Computed values

With r2SCAN, we obtain for YCoGa3 (Pm-3m) an electronic DOS at the Fermi energy of 0.34 per eV per atom.
With r2SCAN, we obtain for Na2PdIn8 (P4/mmm) an electronic DOS at the Fermi energy of 0.34 per eV per atom.
With r2SCAN, we obtain for Y2Ru5Al9 (I4/mmm) an electronic DOS at the Fermi energy of 0.16 per eV per atom.
Calculations on LaAu4Zn2 (I4/mmm) with r2SCAN yield an electronic DOS at the Fermi energy of 0.41 per eV per atom.
With r2SCAN, we obtain for Ag3Zn6Al (P21/m) an electronic DOS at the Fermi energy of 0.24 per eV per atom.
With r2SCAN, we obtain for La3Cu2Ga9 (Immm) an electronic DOS at the Fermi energy of 0.43 per eV per atom.
With r2SCAN+rVV10, we obtain for Ca3BiTe4 (I4/mmm) an electronic DOS at the Fermi energy of 0.097 per eV per atom.
Calculations on Zr3Ti2Au3 (P63/mcm) with r2SCAN yield an electronic DOS at the Fermi energy of 0.69 per eV per atom.